{"compound": "FeMnNiPt", "space_group": "Pmm2, No. 25", "system": "biaxial ε_∥ = -1%, (001) plane", "method": "PBEsol", "electronic density of states near the Fermi level (within about 0.4 eV) [states/eV per atom]": 0.986, "maximum local spin moment [μ_B]": 3.404}